Calculated properties

According to r²SCAN+U, Mg2NiO3 [C2/m] has an incompressibility of 181 GPa.
According to r2SCAN, the scandium iridium oxide Sc3IrO [R-3c] has an incompressibility of 133 GPa.
At the r2SCAN level, AgRh5S8 [F-43m] shows an incompressibility of 117 GPa.
According to r2SCAN, the lanthanum palladium silicide La2Pd3Si3 [Pmmn] has an incompressibility of 114 GPa.
At the r²SCAN+rVV10 level, the potassium tin selenide K4SnSe4 [Pnma] shows an incompressibility of 17 GPa.
According to r2SCAN, Ti2V2Zn [I4/mmm] has an incompressibility of 110 GPa.
At the r2SCAN level, the Ca-Au-Al compound Ca2AuAl7 [P4mm] shows an incompressibility of 71 GPa.
At the r²SCAN+rVV10 level, the barium rhodium sulfide Ba8Rh3S [R-3m] shows an incompressibility of 13 GPa.
At the r2SCAN level, Au2AlSn [P21/m] shows an incompressibility of 97 GPa.
At the r2SCAN level, LaOS [Cmce] shows an incompressibility of 93 GPa.
According to r²SCAN+U, the chromium rhenium oxide CrReO4 [C2/m] has an incompressibility of 247 GPa.
At the r2SCAN level, scheelite-type NaBiW2O8 [I-4] shows an incompressibility of 80 GPa.